According to r2SCAN, W at the coincidence interface of Rh(111) with N-terminated wurtzite AlN(000-1) (most stable site, one solute atom per 0.75 nm², matched at 4:3 surface cells, rotated by 30°, AlN strained by -0.1% and -0.1%) (remark: an idealized interface, with no sites tried inside the AlN) has a shortest W–Rh interatomic distance involving the solute of 2.57 Å, a q_Bader of the W solute of 1.21 e, a Hirshfeld-projected local moment on the W impurity atom of 0.00 μB and a V_Vor(W solute) of 13.4 Å3.